Simulation summary

Calculations on MoCu5 in R32 with PET-OMat-S (machine-learned potential) yield a mean atomic volume of 13 Å³/atom.
Calculations on GaAuMg2Sr in I4mm, no. 107 with PBEsol yield a mean atomic volume of 23 Å³/atom.
With LDA, we obtain for GaAlAg2SSe3 in P1, no. 1 a mean atomic volume of 23 Å³/atom.
With r2SCAN, we obtain for Rh14SiGe in Fmm2, no. 42 a mean atomic volume of 14 Å³/atom.
With PBEsol, we obtain for Cr4CuZnSe8 in F-43m, no. 216 a mean atomic volume of 20 Å³/atom.
With PET-OMat-S (machine-learned potential), we obtain for GaNi4Sr2Ge in P21/m, no. 11 a mean atomic volume of 19 Å³/atom.
With r2SCAN+D4, we obtain for In4MgSr5 in P4/mmm, no. 123 a mean atomic volume of 34 Å³/atom.
With PBEsol, we obtain for AlIn2Ga3As2Sb4 in C222 a mean atomic volume of 23 Å³/atom.